First-principles data

| crystal | space group | system | measured | method | result |
|---|---|---|---|---|---|
| ordered Hg0.5Zn0.5Se0.5Te0.5 | P3m1 | (11-20) surface, 8.5 Å film | - | LDA | computed direct gap Eg,dir 1.474 eV |
| ferroelectric LiTaO3 | R3c | neutral Li-on-Ta antisite, 40-atom cell | - | PBE | average outward breathing displacement of the defect's nearest neighbours 0.102 angstrom; maximum atomic displacement in the host lattice 0.324 angstrom |
| BN | P-6m2 | atomically thin sheet, 1 layer | - | rVV10 | average nearest-neighbor distance 1.452 angstrom; vertical height h between the lowest and highest atoms 0.000 angstrom; unit-cell edge length a 2.516 angstrom |
| rocksalt ZrC | - | - | a = 4.685 Å, density = 6.44 g/cm³ | PBEsol | unit-cell edge length a 4.668 angstrom; density 6.742 g/cc; average nearest-neighbor distance 2.334 angstrom; mean bond length at the C site for 6-fold coordination 2.334 angstrom |